Computed values

Q: What does HSE06-D3(BJ)//r²SCAN+rVV10 give for bis(ethylcyclopentadienyl)ruthenium adsorbed on a full inhibitor layer of HCOOH (bound by HCOOH + OH* → CHO2* + H2O; 4.1 per nm²) on amorphous SiO2 with 4.1 OH/nm² (1.45 nm² supercell) (remark: not checked against measurements; one patch of a glass that a learned potential made; the slab has a lower form)?
A: The molecular adsorption energy (negative if bound) is -0.89 eV.